Calculated properties

We ran LDA on NbSnS3Se (P3m1) and found that its D(E) averaged from about 0.2 eV below to about 0.2 eV above E_F is 0.386 states/eV per atom.
We ran PBE on Nb2CN (No. 123) (sheared by +0.75% between the [110] and [001] axes) (remark: doubtful: the differences between the cells may be largely numerical noise or rounding) and found that its D(E) averaged from about 0.2 eV below to about 0.2 eV above E_F is 0.447 states/eV per atom.
We ran r2SCAN on Pt2Pd3Ge2Si3 (No. 156) (under 2.5 GPa pressure) and found that its D(E) averaged from about 0.2 eV below to about 0.2 eV above E_F is 0.382 states/eV per atom.
When rock-salt ZnTe is calculated with PBE, the D(E) averaged from about 0.2 eV below to about 0.2 eV above E_F is 0.484 states/eV per atom and the ⟨v_F⟩ is 6.610 10⁵ m/s.